Calculated properties

Q: What does r2SCAN give for RuSi (Pnma, No. 62)?
A: The square root of the Fermi-surface average of v_F² is 3.12 10⁵ m/s, the a-axis plasma energy ħω_p is 3.36 eV, the plasma frequency for light polarized along b is 3.59 eV and the plasma frequency for light polarized along c is 3.47 eV.

Q: What does r2SCAN give for V4Pt2C3 (P-3m1, No. 164)?
A: The B0 is 272 GPa.

Task: estimate the HSEsol result for LiGdHg7Cd7Te8Se8 (P1, No. 1).
Answer: E_form -0.6 eV atom⁻¹

Q: What does HSE06 give for KNa4CuP2 (R-3m, No. 166)?
A: The theoretical minimum vertical gap between the valence and conduction bands is 1.62 eV.